Calculated properties

We ran DFT-HSE06 on a sheet of In2Si2Te5S and found that its electron effective mass is 0.36 m_e.
We ran r²SCAN+D3(BJ) on a freestanding sheet of HfPt₂S₃Se₃ (Cm) (1L) and found that its electron effective mass is 0.76 m_e.
When K₃Ag₃As₂ (R3̄m) is calculated with PBEsol+D3, the electron effective mass is 0.21 m_e.
We ran SCAN+rVV10 on K₂TlPO₄ (Imm2) (remark: doubtful) and found that its electron effective mass is 0.99 m_e.
When LaAgOSe (P4/nmm) is calculated with DFT (LDA), the electron effective mass is 0.22 m_e.
We ran DFT-r2SCAN on SrCaCd₂P₃ (Cm) and found that its electron effective mass is 0.27 m_e.
We ran r²SCAN+D3(BJ) on ordered CdI₁.₂₅Br₀.₇₅ (Pm) and found that its electron effective mass is 0.62 m_e.
When a freestanding sheet of HfSn₄S₉Se (Cm) (1L) is calculated with r²SCAN+D3(BJ), the electron effective mass is 0.83 m_e.
When Ga2SiS (I-42d) is calculated with BEEF-vdW, the electron effective mass is 0.11 m_e.
When ordered Mg₀.₄Cd₀.₆Se₀.₃S₀.₁Te₀.₆ (C2) is calculated with DFT-PBEsol, the electron effective mass is 0.12 m_e.
We ran DFT-r2SCAN on Ba₃SiS₂O₃ (R3m) (remark: doubtful) and found that its electron effective mass is 0.95 m_e.
We ran r²SCAN+D3(BJ)-ATM on ordered Rb₀.₂Na₀.₈I (C2/m) and found that its electron effective mass is 0.30 m_e.
When ordered Mg₀.₅Cd₀.₂₅Zn₀.₂₅Se (Cm) is calculated with DFT-PBEsol, the electron effective mass is 0.14 m_e.
When Zn3HgGe2Te8 (C2) is calculated with BLYP+D3 (remark: doubtful: the gap is so narrow that the bands may be inverted), the electron effective mass is 0.22 m_e.
When WMoS2Se2 (P2/m) is calculated with HISS+SOC (remark: doubtful), the electron effective mass is 0.68 m_e.
When Y₄N₂STe₂ (C2/m) is calculated with GLLB-SC (remark: doubtful), the electron effective mass is 0.70 m_e.
When ordered BeSiAs₁.₅P₀.₅ (Pm) is calculated with DFT-HSE06 (remark: doubtful), the electron effective mass is 0.31 m_e.
When InAl4N4As (I-4) is calculated with DFT-PBEsol, the electron effective mass is 0.20 m_e.
We ran MVS on a freestanding sheet of GeSe (R3̄m) (4-layer slab) and found that its electron effective mass is 0.28 m_e.
When Cd3ZnS3Te (R3m) is calculated with PBEsol+D3(BJ), the electron effective mass is 0.11 m_e.
When Rb2CaH4 (I4/mmm) is calculated with DFT-HSE06, the electron effective mass is 0.74 m_e.
When Rb₂H₂Te (C2/c) is calculated with r²SCAN+D3(BJ)-ATM+SOC, the electron effective mass is 1.06 m_e.
We ran r²SCAN+D3(BJ)-ATM on LiAuH₂ (R3̄m) and found that its electron effective mass is 0.10 m_e.
We ran r²SCAN+D3(BJ) on a freestanding sheet of In₆TeS₃Se₂ (Cm) (2-layer slab) and found that its electron effective mass is 0.20 m_e.